1. FeCo9Ni2 in P3m1, #156: LDA total magnetic moment per atom 1.44 μB/atom
2. MnRuZnGa in F-43m, #216, noncollinear tetrahedral spin configuration: PBEsol total magnetic moment per atom 0.00 μB/atom
3. Ti2FeF9 in P-3m1: PBEsol total magnetic moment per atom 0.25 μB/atom
4. HfNbCrN3 in C2/m: r²SCAN (remark: not the ground state) total magnetic moment per atom 0.40 μB/atom
5. EuNiSn3 in I4mm, #107, +1.6% isotropic strain within the (001) plane: r²SCAN total magnetic moment per atom 1.38 μB/atom
6. TlMnOSe in P4/nmm, #129: PBEsol+U+SOC total magnetic moment per atom 1.00 μB/atom
7. Ti2Cu4Ni2B in I4/mmm, #139, at the lattice parameters of Ti2Rh4Ni2B: PBEsol total magnetic moment per atom 0.21 μB/atom
8. AuCuFe2O4 in P-6m2, #187, +2.4% isotropic strain within the (0001) plane: LAK total magnetic moment per atom 1.25 μB/atom
9. TiCo4Ge3 in I4/mmm, #139, (001) biaxial strain, ε∥ = +2.4%, ε⊥ = 0: PBEsol total magnetic moment per atom 0.39 μB/atom
10. CoPd2 in C2/m, #12, FM ordering: PBEsol total magnetic moment per atom 0.87 μB/atom
11. SrMoFeP2 in I-4m2, #119, 120° spin spiral: r²SCAN total magnetic moment per atom 0.00 μB/atom
12. CoNi in P-3m1, #164: PBEsol+SOC total magnetic moment per atom 1.13 μB/atom; vs lab value: Co0.5Ni0.5 (alloy, Fm-3m): saturation moment per atom = 1.14 μB
13. Ni3In in Pm-3m, #221: MS2 total magnetic moment per atom 0.27 μB/atom
14. Co6PtPd in P4/mmm, #123, +1.2% uniaxial strain parallel to [110]: PBEsol+SOC total magnetic moment per atom 1.38 μB/atom
15. Fe3CuO in Pm-3m: r²SCAN total magnetic moment per atom 1.50 μB/atom
16. Ta5VPtSb in Pmm2, #25: PBEsol total magnetic moment per atom 0.14 μB/atom
17. FeNi2Au in R-3m, #166: LDA total magnetic moment per atom 1.01 μB/atom
18. EuNi5 in P6/mmm, #191: PBEsol total magnetic moment per atom 0.78 μB/atom
19. SrCrO2 in P4/mmm, #123: r²SCAN (remark: not the ground state) total magnetic moment per atom 0.99 μB/atom
20. MgV2TaO6 in R3, #146: r2SCAN-L total magnetic moment per atom 0.50 μB/atom
21. UPd2Al3 in P6/mmm: PBEsol+D3(BJ) (remark: not the ground state) total magnetic moment per atom 0.36 μB/atom
22. CuMoFe2Pt4 in P4/mmm, #123: PBEsol total magnetic moment per atom 0.84 μB/atom
23. Na2LiFeH6 in P-3m1, #164, spin-parallel state: r²SCAN total magnetic moment per atom 0.10 μB/atom
24. ScMnAsO in P4/nmm, #129, up-up-down-down magnetic structure: HSE03 total magnetic moment per atom 0.04 μB/atom